First-principles data

| Formula | Symmetry | Functional | Remark | Heat of formation [eV per atom] |
|---|---|---|---|---|
| monoclinic TiTe₃ (titanium tritelluride) | P2₁/m | PET-OMat-S (machine-learned potential) | doubtful: it includes the strain energy of another functional's geometry | -0.5 |
| trigonal TiCo₂Si₆ | P-3m1 | HSE06 | doubtful: it includes the strain energy of another functional's geometry | -0.3 |
| monoclinic BaP₃ | P2₁/c | vdW-DF-C09 | - | -0.8 |
| NiMg3 | Pm-3m | LDA | - | 0.0 |
| tetragonal TmMn₂Sn₂ | I4/mmm | PBEsol | - | -0.1 |
| orthorhombic Hf₃Co₂Ru₂Si₅ | Pmm2 | r2SCAN | - | -0.6 |
| triclinic C₆H₅FN₂ | P-1 | PET-MAD-S 1.6+D3(BJ) (machine-learned potential) | - | -0.2 |
| tetragonal Ti₃Pt₄Bi₄ | I-42m | r2SCAN | - | -0.6 |
| monoclinic Ni₃Au₂CuSn₂ | Pm | PBEsol | - | -0.1 |
| rhombohedral IrZn₂Cu₄ | R3m | HSE06 | doubtful: it includes the strain energy of another functional's geometry | 0.0 |
| CsAg3F6 | Cmmm | r2SCAN+D3(BJ) | doubtful: it includes the strain energy of another functional's geometry | -1.6 |
| monoclinic Fe₃Mn | P2/m | rev-vdW-DF2 | - | 0.0 |